{"formula": "In4 S2 Se1 Te1", "sg": "P3m1, No. 156", "xc": "PBE+D3(BJ)", "bulk modulus [GPa]": 27}
{"formula": "Ga3 N8 Nb3", "sg": "P-6, No. 174", "xc": "SevenNet-l3i5 (machine-learned potential)", "bulk modulus [GPa]": 131}
{"formula": "As1 Br1 Pt1", "sg": "P3m1, No. 156", "xc": "PBE+D3(BJ)", "bulk modulus [GPa]": 38}
{"formula": "Hf2 N4 V1 Zr1", "sg": "Cmmm, No. 65", "xc": "MACE-MPA-0 (machine-learned potential)", "bulk modulus [GPa]": 240}
{"formula": "Co1 Cu1", "sg": "P6_3/mmc, No. 194", "xc": "SevenNet-0 (machine-learned potential)", "bulk modulus [GPa]": 149}
{"formula": "KSnO3", "sg": "P4mm", "xc": "SevenNet-l3i5 (machine-learned potential)", "bulk modulus [GPa]": 50}
{"formula": "As2 In5 P2 Sb1", "sg": "I-4m2, No. 119", "xc": "PET-MAD-S 1.6 (machine-learned potential)", "bulk modulus [GPa]": 56}
{"formula": "Al1 Ga1 La1 O6 Sc1", "sg": "R3, No. 146", "xc": "PBEsol", "bulk modulus [GPa]": 179}
{"formula": "Co1 Fe1 Ni1 Pt1", "sg": "Cm, No. 8", "xc": "PET-OMat-S (machine-learned potential)", "bulk modulus [GPa]": 155}
{"formula": "MnSnGe", "sg": "P4/nmm", "xc": "SevenNet-0 (machine-learned potential)", "remark": "not the ground state", "bulk modulus [GPa]": 68}
{"formula": "Ru3Al2Si", "sg": "P-3m1", "xc": "PBEsol", "bulk modulus [GPa]": 243}
{"formula": "Sn3SiGe4", "sg": "P-43m", "xc": "PET-OMat-S (machine-learned potential)", "bulk modulus [GPa]": 50}